Calculations on I₆InNaPb₂ in R3, no. 146 with r2SCAN+rVV10 yield a sodium electric field gradient (Vzz) of 0.055 ×10²¹ V/m², a Na-site field-gradient asymmetry parameter of 0.00, a Na NQCC (absolute value) of 0.138 MHz, a highest ν_NQR(Na) of 0.069 MHz, an indium electric field gradient (Vzz) of 1.07 ×10²¹ V/m² and an In-site field-gradient asymmetry parameter of 0.00. Calculations on Co₂Ir in P6/mmm, no. 191 with r2SCAN meta-GGA yield a cobalt electric field gradient (Vzz) of 4.21 ×10²¹ V/m², a Co-site field-gradient asymmetry parameter of 0.00, a Co NQCC (absolute value) of 42.7 MHz and a highest ν_NQR(Co) of 9.16 MHz. With r2SCAN meta-GGA, we obtain for FePdPtV in I4̄m2, no. 119 a vanadium electric field gradient (Vzz) of -0.24 ×10²¹ V/m², a V-site field-gradient asymmetry parameter of 0.00, a V NQCC (absolute value) of 0.297 MHz, a highest ν_NQR(V) of 0.064 MHz, an iron electric field gradient (Vzz) of -2.07 ×10²¹ V/m² and a Fe-site field-gradient asymmetry parameter of 0.00. With r2SCAN meta-GGA, we obtain for CaIn₄ in C2/m, no. 12 a calcium electric field gradient (Vzz) of 1.18 ×10²¹ V/m², a Ca-site field-gradient asymmetry parameter of 0.61, a Ca NQCC (absolute value) of 1.17 MHz and a highest ν_NQR(Ca) of 0.240 MHz. Calculations on Co₂CuSc₅ in I4/mcm, no. 140 with r2SCAN meta-GGA yield a cobalt electric field gradient (Vzz) of -3.33 ×10²¹ V/m², a Co-site field-gradient asymmetry parameter of 0.50, a Co NQCC (absolute value) of 33.8 MHz, a highest ν_NQR(Co) of 7.06 MHz, a copper electric field gradient (Vzz) of 2.00 ×10²¹ V/m² and a Cu-site field-gradient asymmetry parameter of 0.00. Calculations on InNb3(PO4)6 in R3 with r2SCAN meta-GGA yield an indium electric field gradient (Vzz) of 1.05 ×10²¹ V/m², an In-site field-gradient asymmetry parameter of 0.00, an In NQCC (absolute value) of 19.6 MHz and a highest ν_NQR(In) of 3.27 MHz. Calculations on Ni₉ScV₂ in P4/mmm, no. 123 with r2SCAN meta-GGA yield a scandium electric field gradient (Vzz) of -0.17 ×10²¹ V/m², a Sc-site field-gradient asymmetry parameter of 0.00, a Sc NQCC (absolute value) of 0.887 MHz, a highest ν_NQR(Sc) of 0.190 MHz, a vanadium electric field gradient (Vzz) of 0.51 ×10²¹ V/m² and a V-site field-gradient asymmetry parameter of 0.00. Calculations on CsGeS₃Tl in P1̄, no. 2 with r2SCAN+rVV10 yield a germanium electric field gradient (Vzz) of 7.43 ×10²¹ V/m², a Ge-site field-gradient asymmetry parameter of 0.84, a Ge NQCC (absolute value) of 35.2 MHz and a highest ν_NQR(Ge) of 5.52 MHz. Calculations on GaLi₄ in R3̄m, no. 166 with r2SCAN meta-GGA yield a gallium electric field gradient (Vzz) of -2.80 ×10²¹ V/m², a Ga-site field-gradient asymmetry parameter of 0.01, a Ga NQCC (absolute value) of 11.6 MHz and a highest ν_NQR(Ga) of 5.79 MHz. With r2SCAN meta-GGA, we obtain for C₂LiO₂ in C2/m, no. 12 a lithium electric field gradient (Vzz) of -0.033 ×10²¹ V/m², a Li-site field-gradient asymmetry parameter of 0.16, a Li NQCC (absolute value) of 0.032 MHz and a highest ν_NQR(Li) of 0.016 MHz. With r2SCAN meta-GGA, we obtain for BiCSc₃ in Pm3̄m, no. 221 a scandium electric field gradient (Vzz) of -11.7 ×10²¹ V/m², a Sc-site field-gradient asymmetry parameter of 0.00, a Sc NQCC (absolute value) of 62.2 MHz, a highest ν_NQR(Sc) of 13.3 MHz, a carbon electric field gradient (Vzz) of 0.00 ×10²¹ V/m² and a bismuth electric field gradient (Vzz) of 0.00 ×10²¹ V/m². With r2SCAN meta-GGA, we obtain for linzhiite (FeSi₂) an iron electric field gradient (Vzz) of -5.41 ×10²¹ V/m², a Fe-site field-gradient asymmetry parameter of 0.00, a silicon electric field gradient (Vzz) of -2.91 ×10²¹ V/m² and a Si-site field-gradient asymmetry parameter of 0.00. With r2SCAN meta-GGA, we obtain for C₁₀Cs in Im3̄, no. 204 a cesium electric field gradient (Vzz) of 6.57 ×10²¹ V/m², a Cs-site field-gradient asymmetry parameter of 0.91, a Cs NQCC (absolute value) of 0.545 MHz and a highest ν_NQR(Cs) of 0.106 MHz. Calculations on AsF₈Sb in P2₁/m, no. 11 with r2SCAN+rVV10 yield an antimony electric field gradient (Vzz) of 7.34 ×10²¹ V/m², a Sb-site field-gradient asymmetry parameter of 0.52, a Sb NQCC (absolute value) of 96.4 MHz, a highest ν_NQR(Sb) of 27.6 MHz, an arsenic electric field gradient (Vzz) of -31.0 ×10²¹ V/m² and an As-site field-gradient asymmetry parameter of 0.90. With r2SCAN meta-GGA, we obtain for Tl2TiW3O12 in R-3m a tungsten electric field gradient (Vzz) of -25.3 ×10²¹ V/m² and a W-site field-gradient asymmetry parameter of 0.41. With r2SCAN meta-GGA, we obtain for O₈PbSnV₂ in C2/m, no. 12 a lead electric field gradient (Vzz) of -17.7 ×10²¹ V/m², a Pb-site field-gradient asymmetry parameter of 0.90, a tin electric field gradient (Vzz) of 2.01 ×10²¹ V/m², a Sn-site field-gradient asymmetry parameter of 0.86, a vanadium electric field gradient (Vzz) of 1.49 ×10²¹ V/m² and a V-site field-gradient asymmetry parameter of 0.45. With r2SCAN meta-GGA, we obtain for GaNiY₂ in P4/mmm, no. 123 a gallium electric field gradient (Vzz) of -3.75 ×10²¹ V/m², a Ga-site field-gradient asymmetry parameter of 0.00, a Ga NQCC (absolute value) of 15.5 MHz and a highest ν_NQR(Ga) of 7.76 MHz. With r2SCAN+U, we obtain for Cr₃Li₄MnO₁₆P₄ in Pm, no. 6 a manganese electric field gradient (Vzz) of 4.44 ×10²¹ V/m², a Mn-site field-gradient asymmetry parameter of 0.05, a Mn NQCC (absolute value) of 35.5 MHz and a highest ν_NQR(Mn) of 10.6 MHz. Calculations on Fr₂H₃Rb in I4/mmm, no. 139 with r2SCAN+rVV10 yield a francium electric field gradient (Vzz) of 2.41 ×10²¹ V/m², a Fr-site field-gradient asymmetry parameter of 0.00, a rubidium electric field gradient (Vzz) of -2.14 ×10²¹ V/m², a Rb-site field-gradient asymmetry parameter of 0.00, a Rb NQCC (absolute value) of 6.91 MHz and a highest ν_NQR(Rb) of 3.46 MHz. Calculations on Ba5Bi3O in I4/mcm with r2SCAN+rVV10 yield an oxygen electric field gradient (Vzz) of -0.37 ×10²¹ V/m², an O-site field-gradient asymmetry parameter of 0.06, an O NQCC (absolute value) of 0.229 MHz and a highest ν_NQR(O) of 0.069 MHz. With r2SCAN meta-GGA, we obtain for Zr2CoNi9 in P4/mmm a cobalt electric field gradient (Vzz) of -3.17 ×10²¹ V/m², a Co-site field-gradient asymmetry parameter of 0.00, a Co NQCC (absolute value) of 32.1 MHz and a highest ν_NQR(Co) of 6.89 MHz. Calculations on YScRuRh in P4mm with r2SCAN meta-GGA yield a ruthenium electric field gradient (Vzz) of 2.41 ×10²¹ V/m², a Ru-site field-gradient asymmetry parameter of 0.00, a Ru NQCC (absolute value) of 26.8 MHz, a highest ν_NQR(Ru) of 8.03 MHz, a rhodium electric field gradient (Vzz) of -1.52 ×10²¹ V/m² and a Rh-site field-gradient asymmetry parameter of 0.00. Calculations on Se₃Sn₂ in R3̄c, no. 167 with r2SCAN+rVV10 yield a tin electric field gradient (Vzz) of 1.35 ×10²¹ V/m², a Sn-site field-gradient asymmetry parameter of 0.00, a selenium electric field gradient (Vzz) of -25.8 ×10²¹ V/m² and a Se-site field-gradient asymmetry parameter of 0.42. Calculations on BaScZn₁₀ in Pmmm, no. 47 with r2SCAN meta-GGA yield a barium electric field gradient (Vzz) of 6.36 ×10²¹ V/m², a Ba-site field-gradient asymmetry parameter of 0.52, a Ba NQCC (absolute value) of 36.3 MHz, a highest ν_NQR(Ba) of 18.9 MHz, a scandium electric field gradient (Vzz) of -1.32 ×10²¹ V/m² and a Sc-site field-gradient asymmetry parameter of 0.56. Calculations on AsCl₃Sr₂Yb in P4/mmm, no. 123 with r2SCAN+rVV10 yield a strontium electric field gradient (Vzz) of -10.0 ×10²¹ V/m², a Sr-site field-gradient asymmetry parameter of 0.21, a Sr NQCC (absolute value) of 74.1 MHz, a highest ν_NQR(Sr) of 12.3 MHz, an arsenic electric field gradient (Vzz) of 3.14 ×10²¹ V/m² and an As-site field-gradient asymmetry parameter of 0.00. With r2SCAN meta-GGA, we obtain for La3Rh2PtSn3 in P-62m a lanthanum electric field gradient (Vzz) of -8.50 ×10²¹ V/m², a La-site field-gradient asymmetry parameter of 0.91, a La NQCC (absolute value) of 42.3 MHz, a highest ν_NQR(La) of 8.26 MHz, a rhodium electric field gradient (Vzz) of 18.6 ×10²¹ V/m² and a Rh-site field-gradient asymmetry parameter of 0.00. Calculations on Cs₂F₆KPd in I4/mmm, no. 139 with r2SCAN meta-GGA yield a cesium electric field gradient (Vzz) of 2.40 ×10²¹ V/m², a Cs-site field-gradient asymmetry parameter of 0.00, a Cs NQCC (absolute value) of 0.199 MHz, a highest ν_NQR(Cs) of 0.043 MHz, a potassium electric field gradient (Vzz) of -1.13 ×10²¹ V/m² and a K-site field-gradient asymmetry parameter of 0.00. With r2SCAN meta-GGA, we obtain for CuPt₂Sc in I4/mmm, no. 139 a scandium electric field gradient (Vzz) of -2.54 ×10²¹ V/m², a Sc-site field-gradient asymmetry parameter of 0.00, a Sc NQCC (absolute value) of 13.5 MHz, a highest ν_NQR(Sc) of 2.90 MHz, a copper electric field gradient (Vzz) of -4.77 ×10²¹ V/m² and a Cu-site field-gradient asymmetry parameter of 0.00. Calculations on CePd₂Sn₄Sr in Amm2, no. 38 with r2SCAN meta-GGA yield a strontium electric field gradient (Vzz) of 2.69 ×10²¹ V/m², a Sr-site field-gradient asymmetry parameter of 0.45, a Sr NQCC (absolute value) of 19.9 MHz and a highest ν_NQR(Sr) of 3.26 MHz. Calculations on BaGa₂Rh₂ in I4/mmm, no. 139 with r2SCAN meta-GGA yield a barium electric field gradient (Vzz) of -15.2 ×10²¹ V/m², a Ba-site field-gradient asymmetry parameter of 0.00, a Ba NQCC (absolute value) of 86.6 MHz, a highest ν_NQR(Ba) of 43.3 MHz, a rhodium electric field gradient (Vzz) of 6.38 ×10²¹ V/m² and a Rh-site field-gradient asymmetry parameter of 0.00. With r2SCAN meta-GGA, we obtain for In₃La₃Pd₂ in C2/m, no. 12 a palladium electric field gradient (Vzz) of 18.0 ×10²¹ V/m², a Pd-site field-gradient asymmetry parameter of 0.28, a Pd NQCC (absolute value) of 287 MHz and a highest ν_NQR(Pd) of 85.0 MHz. With r2SCAN meta-GGA, we obtain for CaCoNi in Imma a calcium electric field gradient (Vzz) of -0.61 ×10²¹ V/m², a Ca-site field-gradient asymmetry parameter of 0.84, a Ca NQCC (absolute value) of 0.605 MHz, a highest ν_NQR(Ca) of 0.120 MHz, a nickel electric field gradient (Vzz) of 3.28 ×10²¹ V/m² and a Ni-site field-gradient asymmetry parameter of 0.45.